Calculated properties

We ran HSE06 ΔSCF on r²SCAN geometries on the Vac_O–Y_Hf pair in monoclinic hafnium dioxide (space group P2_1/c, no. 14) (charge -1, on the O site with 3 Hf at 2.04 to 2.14 Å, atom: Y with 6 O at 2.16 to 2.40 Å, part of the defect) (remark: such values missed their lab check, which had only other elements) and found that its Y 3d XPS chemical shift vs. Y on the Hf site (q = -1) is -0.28 eV.